Formula; Symmetry; Functional; Formation energy [eV atom⁻¹]
Cd₃SSeTe; Imm2, No. 44; PET-OMat-S (machine-learned potential); -0.6